O vacancy with added H and OH near the interface of SiO2 on Si(001) (model 2), distance from interface 1 into the Si: 0.8 Å; HSE06 (remark: one site in one model; a metastable level; a lower structure may be missing; this method missed its lab check); defect level (+2/+1) above EV of silicon 0.30 eV